Calculated properties

Compound, Space group, Case, measured, Theory, Remark, Result
Ge₂SbScTe₅, "Cm, monoclinic", -, -, ωB97X, -, volume 33 Å³/atom
SiTiV, "P4/nmm, tetragonal", -, -, AM05, -, formation energy -0.7 eV/atom
Zn2SiO4, I-42m, -, -, PBEsol, -, elastic constant C13 97.45 GPa; elastic constant C33 129.2 GPa; elastic constant C44 53.83 GPa; Poisson's ratio (Hill average) 0.354; longitudinal speed of sound in a polycrystal 5.993 km/s; transverse speed of sound in a polycrystal 2.849 km/s
CoGeRh₂Y₂, "C2/m, monoclinic", -, -, PET-OMat-S (machine-learned potential), -, bulk modulus 130 GPa
MgCuP, P4/nmm, -, -, TPSS, doubtful: it includes the strain energy of another functional's geometry, energy relative to the F-43m structure -107.3 meV/atom
Ge₃Mn₂S₂Se₃, "R3m, rhombohedral", at 0.5 GPa, -, r2SCAN, -, calculated band gap 0.5 eV
Al₄As₅In₄P₃, "Cm, monoclinic", -, -, PBE0, -, calculated smallest direct gap 2.280 eV
Ga2AlAs3, F222, -, -, HISS, -, calculated band gap 0.0 eV
CoPTi₄, "I422, tetragonal", -, -, PBEsol, -, "elastic constant C33 216.3 GPa; elastic constant C44 66.94 GPa; Drude plasma energy (mean over directions) 2.639 eV; Drude plasma energy (in the basal plane) 2.568 eV; Drude plasma energy (along c) 2.776 eV; resistivity times mean free path, ρλ (mean over directions) 13.27 10⁻¹⁶ Ω m²"
N₂Ti₃Zn, "P6₃/mmc, hexagonal", -, -, SG4, -, formation energy -1.4 eV/atom
NiAgCu3, Imm2, "+3% biaxial strain in the (001) plane, other dimensions held", -, r2SCAN+rVV10, -, density of states within about 0.2 eV of the Fermi level 0.438 states/eV per atom
PdNiSi, P42/mmc, -, -, PBEsol, -, bulk modulus 183 GPa
BiCa₂OSbSr₂, "I4mm, tetragonal", -2% uniaxial strain along [001], -, MS-PBEl, -, volume 29 Å³/atom
MnZn₁₂, "Im-3, cubic", on the lattice of MnAl12, -, PBEsol, -, lowest optical phonon at the zone centre (negative if imaginary) 51.81 cm⁻¹
STeTi, "P-6m2, hexagonal", at 3 GPa, -, LDA, -, magnetic moment 0.0 μB/atom
Ni2Al3, I4/mmm, -, -, mBEEF, -, volume 12 Å³/atom
AgCu₅, "P4/mmm, tetragonal", -, -, WC, -, bulk modulus 171 GPa
Li₃Tl, "Fm-3m, cubic", "+1% biaxial strain in the (111) plane, other dimensions held", -, PBEsol, -, lowest optical phonon at the zone centre (negative if imaginary) 179.9 cm⁻¹
AgAuCu₄, "F-43m, cubic", -, -, HSE06, -, calculated band gap 0.0 eV
ordered Sn₀.₂₅Si₀.₇₅, "P-6m2, hexagonal", -0.5% uniaxial strain along [0001], -, r2SCAN, -, lowest optical phonon at the zone centre (negative if imaginary) 52.02 cm⁻¹; mean lattice thermal conductivity at 300 K 46.12 W/(m K); lattice thermal conductivity across the c axis at 300 K 56.13 W/(m K); lattice thermal conductivity along the c axis at 300 K 26.09 W/(m K); mean lattice thermal conductivity at 300 K with a single isotope of each element 51.50 W/(m K)
BiPTe2S, P2/m, -, -, rVV10, -, lowest optical phonon at the zone centre (negative if imaginary) -37.43 cm⁻¹
MnTa₄, "I4/m, tetragonal", -, -, r2SCAN, -, volume 17 Å³/atom
K6Hg3O, C2/m, -, -, MACE-MPA-0 (machine-learned potential), without LO-TO splitting, highest zone-center phonon 249 cm-1
B2 YCd, Pm-3m, -, -, r2SCAN, -, electron-phonon coupling constant λ 0.365; electrons' mean free path at 300 K 4.769 nm
Ir₅W₃, "Amm2, orthorhombic", on the lattice of V3Ir5, -, PBEsol, -, lowest optical phonon at the zone centre (negative if imaginary) 121.4 cm⁻¹
N₃Ti₄, "Cmmm, orthorhombic", -, -, MS-PBEl, -, density of states within about 0.2 eV of the Fermi level 0.497 states/eV per atom
Ba2Y2O5, C2/m, -, -, MACE-MPA-0 (machine-learned potential), -, shear modulus (Hill average) 38.93 GPa; Young's modulus (Hill average) 103.0 GPa; Poisson's ratio (Hill average) 0.322; longitudinal speed of sound in a polycrystal 5.211 km/s; transverse speed of sound in a polycrystal 2.668 km/s; elastic Debye temperature 339.7 K
AgAuHf₈Ir₂, "I4/mmm, tetragonal", -, -, PET-MAD-S 1.6 (machine-learned potential), -, shear modulus (Hill average) 48.32 GPa; Young's modulus (Hill average) 129.1 GPa; highest zone-centre vibration of the computed cell 167.1 cm⁻¹; energy of mixing from Hf4IrAu and Hf4IrAg in the P4/mmm structure -2.725 meV/atom; Poisson's ratio (Hill average) 0.336; longitudinal speed of sound in a polycrystal 3.618 km/s
Ga2AlP2Sb, P3m1, -, -, PET-MAD-S 1.6 (machine-learned potential), -, elastic constant C44 36.34 GPa; Poisson's ratio (Hill average) 0.254; Vickers hardness (empirical estimate) 5.958 GPa; longitudinal speed of sound in a polycrystal 5.333 km/s; transverse speed of sound in a polycrystal 3.062 km/s; elastic Debye temperature 355.9 K
MgO (magnesia), "P3m1, trigonal", -, MgO (Fm-3m): band gap = 8.0 eV (probably optical gap), r2SCAN+D3(BJ)+SOC, -, calculated band gap 4.3 eV
As₂Nb₃SiZr₃, "P-62m, hexagonal", -, -, HSE06, doubtful: it includes the strain energy of another functional's geometry, formation energy -0.9 eV/atom
AsAuO₄Pb, "P-1, triclinic", -, -, PBEsol, -, static dielectric constant 14